We ran r²SCAN on PdPtSi4 (Fdd2) and found that its energy of mixing ΔE<sub>mix</sub> (reference states: PtSi<sub>2</sub> and PdSi<sub>2</sub>, both in space group Pnnm) is -1.381 meV/atom.